First-principles data

thermal atomic layer deposition of Ru on Ru(0001) using Ru(cod)(CO)3 followed by O2 and then CH3OH, doses: 10 Pa for 2 s then 100 Pa for 10 s then 100 Pa for 10 s, with 5 s purges, cod: 1,5-cyclooctadiene
functional: a mean-field microkinetic model on optB88-vdW//rev-vdW-DF2 (worse than guessing on published processes)
remark: this model missed its lab check; the model has no sink for the precursor's carbon, so any that stays limits growth; no growth of Ru, with solid C favoured; that may be false, as this functional puts deposition too far uphill
net number of Ru atoms deposited per unit area per cycle at 300 °C: 0.00 atoms/nm²